First-principles data

orthorhombic MgSn₃O₄ (space group No. 38), freestanding sheet, 2L by HSE06@PBE (remark: doubtful) => CBM depth below vacuum 3.41 eV
NaBiS2 (space group R-3m), (11-20) surface, 12.0 Å film by HSE => CBM depth below vacuum 2.92 eV
B5NP4 (space group Cm), neutral P vacancy (site 1 of 4), 30-atom cell by GGA-PBEsol => mean outward relaxation of the nearest neighbours around the defect 0.177 Å, greatest distance moved by any host atom 0.642 Å
Sn3Ge5S4Se4 (space group Pm), sheet, 1 layer by PBE0@PBE => theoretical Eg 1.90 eV
trigonal CrMoN₂ (space group No. 156) by WC (remark: doubtful) => electronic DOS in a window of about ±0.4 eV centered on the Fermi energy 0.585 states/eV per atom
CdV2O6 (space group C2/m), (010) surface, 3.6 Å film by HSE => theoretical Eg 4.14 eV
orthorhombic IrPt₂NiAl₄ (space group No. 25), Cd-on-Al substitution (next to 6 Al, 2 Ir and 6 Pt), 25% Cd substitution by GGA-PBEsol => electronic DOS in a window of about ±0.4 eV centered on the Fermi energy 0.349 states/eV per atom
anatase HfO2 (space group I41/amd), (100) surface, 4.0 Å film by GGA-PBE (remark: doubtful: it includes the strain energy of another functional's geometry) => specific surface energy 0.90 J/m2
FeVSi2 (space group P21), (001) surface, 9.1 Å film by PET-OMat-S (machine-learned potential) => specific surface energy 2.50 J/m2
monoclinic ordered CdS₀.₆Se₀.₄ (space group No. 8), neutral interstitial S, 30-site supercell, all Δμ = 0 relative to the elemental phases by GGA-PBE => formation enthalpy 1.39 eV
MnP-type nickel monogermanide(100) slab, t_film = 13.3 Å by LDA => electronic DOS in a window of about ±0.2 eV centered on the Fermi energy 0.462 states/eV per atom
cubic calcium difluoride (CaF₂) (space group No. 225), (311) facet, t_film = 9.7 Å by GGA-PBE (remark: doubtful: it includes the strain energy of another functional's geometry) => specific surface energy 1.09 J/m2; vs measured: CaF2 (fluorite, Fm-3m): surface energy 0.45 J/m² (controlled cleavage)
tetragonal NaLaBiI (space group No. 123), neutral Bi monovacancy, 32-site supercell, all Δμ = 0 relative to the elemental phases by GGA-PBE (remark: doubtful) => formation enthalpy 3.02 eV
NaCl-type hafnium(IV) carbide(001) slab, t_film = 11.6 Å by GGA-PBEsol => work function Φ 4.27 eV; vs measured: HfC (Fm-3m): work function 3.47 eV (298 K)
D03 Fe₃Ga(110) slab, t_film = 6.0 Å by r²SCAN => net magnetization 1.94 Bohr magnetons per atom
hexagonal WSSe (space group No. 187), neutral W monovacancy (next to 6 S), 24-site supercell, all Δμ = 0 relative to the elemental phases by MACE-MPA-0 (machine-learned potential) (remark: doubtful: it includes the strain energy of another functional's geometry) => formation enthalpy 4.21 eV